[DFT (r2SCAN)] B27-BTi, Ti-site Pb, 6.25% Pb doping: a = 6.151 angstrom, b-axis lattice constant = 3.057 angstrom, unit cell dimension c = 4.600 angstrom, average distance from the impurity site to the 7 nearest atoms = 2.560 angstrom, volume change per atom = 2.086 %
[MACE-MPA-0 (machine-learned potential)] BiO8Pd6 (space group #225), neutral Pd monovacancy, 30-atom supercell, referenced to the pure elements: E_form = 1.48 eV
[r2SCAN+SOC] NiAs-type SeTi(11-20), film thickness 5.0 Å: density of electronic states g(E) within roughly 0.2 eV on either side of the Fermi level = 0.936 states/eV per atom
[hybrid DFT (HSE06)] CsI4In2K (space group #10), neutral antisite Cs on the K sublattice, 32-atom supercell: theoretical max. energy gap near E_F = 3.066 eV, theoretical electronic gap between occupied and empty levels = 3.066 eV